Simulation summary

- scission of surface-bound CCHCH(O)CCC into surface-bound CCCCHO and CHC on Ru(101̄1): rev-vdW-DF2 (remark: this method missed its lab check) Ea from the adsorbed reactant 0.70 eV
- *CH₃C(O)₂CHC(CH)O → *CH₃C(O)₂CHC(C)O + *H over Mo(110): optB88-vdW//rev-vdW-DF2 (remark: the same calculation in rev-vdW-DF2 missed its lab check) Ea from the adsorbed reactant 0.89 eV
- CCCCC* → CCCC* + C* on Rh(211): r2SCAN+rVV10//rev-vdW-DF2 (remark: the same calculation in rev-vdW-DF2 missed its lab check; the slab's lower magnetic state isn't used) Ea from the adsorbed reactant 1.24 eV